DFT results

[r²SCAN+rVV10] a single Bi adatom on Pt(111) (remark: the program warned about an electronic state): nearest-neighbor Pt distance at the saddle point of the minimum-barrier hop = 2.59 angstrom, perpendicular height at the transition state for the most favourable hop, referenced to the clean surface's highest atom = 2.09 angstrom, Bader partial charge at the lowest-barrier hop's transition state = 0.79 e, abs(μ_spin) on the adatom (Hirshfeld, easiest-hop saddle) = 0.00 μ_B